Simulation summary

Task: estimate the GGA-PBE result for trigonal Pb₃C₂Ge in P3m1.
Answer: volume per atom 23.4 Å³/atom

Q: What does optB86b-vdW give for monoclinic BiSbTe₃ in P2₁/m (remark: doubtful: the gap is so narrow that the bands may be crossed or inverted)?
A: The calculated minimum direct band gap is 0.080 eV.

Task: estimate the r2SCAN meta-GGA result for a neutral interstitial N atom (Nᵢ) in hexagonal Mg₂AlB₆ in P6/mmm (36-site supercell).
Answer: density of states within about 0.4 eV of the Fermi energy 0.133 states/eV per atom

Q: What does GGA-PBE give for tetragonal Nb₄CN₂ (100) in I-4m2 (film 4.4 angstroms in thickness) (remark: doubtful: it includes the strain energy of another functional's geometry)?
A: The surface energy σ is 1.61 J/m2.

Q: What does PET-OMat-S (machine-learned potential) give for ZnAl2S4 in Fd-3m?
A: The formation energy from the elements is -1.02 eV atom⁻¹.

Task: estimate the HSE06@PBE result for a sheet of tetragonal lithium hydroxide in P4/nmm (1 monolayer).
Answer: calculated bandgap energy 5.60 eV

Task: estimate the PET-OMat-S (machine-learned potential) result for orthorhombic Cs₂PbSnI₃Cl₃ in Pmmm.
Answer: K_0 18 GPa

Q: What does PBE+D3(BJ) give for rhombohedral CdSnSbBi (11-20) in R3m (film 4.7 angstroms in thickness) (remark: doubtful: it includes the strain energy of another functional's geometry)?
A: The surface energy σ is 0.48 J/m2.

Task: estimate the GGA-PBE result for As substituting for P (next to 6 Ti) in TiWCP in P-6m2 (1 in 8).
Answer: density of states within about 0.4 eV of the Fermi energy 0.383 states/eV per atom

Q: What does r2SCAN+rVV10 give for Pt on the Au site (PtAu) in beta-Ti₃Au in Pm-3n (substitution level 1/8)?
A: The density of states within about 0.4 eV of the Fermi energy is 1.032 states/eV per atom.

Task: estimate the r2SCAN meta-GGA result for the (0001) face of hexagonal diamond (carbon) (H-terminated 10.4 Å slab).
Answer: surface energy referenced to the bulk and molecular H₂ -1.022 J/m2

Task: estimate the r2SCAN meta-GGA result for a neutral Al interstitial (Alᵢ) in orthorhombic InGa₂AlSb₄ in Pmm2 (in-plane biaxial strain of -2.25%, (100)-oriented ({100} in the tetragonal setting), supercell size 32 atoms, elemental reference states) (remark: doubtful: it includes the strain energy of another functional's geometry).
Answer: defect formation enthalpy ΔH_f 2.66 eV